harmonic transition-state theory on r2SCAN+rVV10//rev-vdW-DF2 predicts that the elementary step Si$_3$H$_8$* + * → SiH$_3$SiH$_2$* + SiH$_3$* on Si-terminated CoSi$_2$(111) (remark: the same calculation in rev-vdW-DF2 missed its lab check on barriers) has a log10 of the reaction probability per gas-surface collision at 300 °C of -6.9.

harmonic transition-state theory on RPBE//rev-vdW-DF2 gives the reaction HCOOH* → HCO* + OH* on Mo(110) precovered with 5.3 Cl per nm² (1.12 nm² cell) (remark: the layer rearranges into a higher form than its reference, and a lower one may exist; any barrier to entering the layer is left out) a log10 of the reactive sticking coefficient at 300 °C, neglecting site blocking by the layer of -8.1.

harmonic transition-state theory on r2SCAN+rVV10//rev-vdW-DF2 gives the reaction Ru(cymene)(chd)* → Ru(cyclo[C(CH(CH3)2)CHCHC(CH2)CHCH])(chd)* + H* on Ru(0001) precovered with 3.8 NH per nm² (1.59 nm² cell, chd: 1,3-cyclohexadiene, cymene: p-cymene) (remark: the same calculation in rev-vdW-DF2 missed its lab check on clean surfaces' barriers; any barrier to entering the layer is left out; may be too fast, as any rise to the separated fragments isn't counted) a log10 of the reactive sticking coefficient at 300 °C, neglecting site blocking by the layer of 0.0.

harmonic transition-state theory on optB88-vdW//rev-vdW-DF2 predicts that the reaction Al(C2H5)3* → Al(C2H5)2* + C2H5* on Al/Ni-terminated NiAl(110) precovered with 6.4 Cl per nm² (0.94 nm² cell) (remark: the same calculation in rev-vdW-DF2 missed its lab check on clean surfaces' barriers; the layer rearranges into a higher form than its reference, and a lower one may exist; the search may have missed a lower arrangement of the layer; may be too fast, as any rise to the separated fragments isn't counted) has a log10 of the reactive sticking coefficient at 300 °C, neglecting site blocking by the layer of -1.2.